rev-vdW-DF2 run on otherwise H-terminated Si(110), band of the Si-H stretch of SiH bonded to three Si (mixed with the Ge-H stretch of GeH3 bonded to Si; 2 modes per cell) at the reacting site before the step GeH3* → GeH* + H2(g) (at two bonded surface atoms (Si-GeH3 and Si-H)), cell area 1.3 nm² finished: mean bond length ⟨r⟩ of the stretching bonds = 1.505 Å